the reaction CH3CNHCH2* → CH3CNHCH* + H* on Ru(0001) by harmonic transition-state theory on optB88-vdW//rev-vdW-DF2 (remark: the same calculation in rev-vdW-DF2 missed its lab check on barriers) -> log₁₀ of the forward rate constant k$_f$ (s⁻¹) at 200 °C 10.7, log₁₀ of the forward rate constant k$_f$ (s⁻¹) at 300 °C 11.3, log₁₀ of the forward rate constant k$_f$ (s⁻¹) at 400 °C 11.7, log10 k$_b$ (s⁻¹ per site, unit coverages) at 300 °C 7.6